Within r²SCAN, NbVMn (Imma) is found to have a PDOS(EF) of niobium 4d orbitals per eV per atom of Nb of 0.53, a PDOS(EF) of vanadium 3d orbitals per eV per atom of V of 0.59 and a PDOS(EF) of manganese 3d orbitals per eV per atom of Mn of 0.48.
BiMgTiO5 (P21/c) was studied in r²SCAN, where its magnetic moment equals 0.0 μB per atom.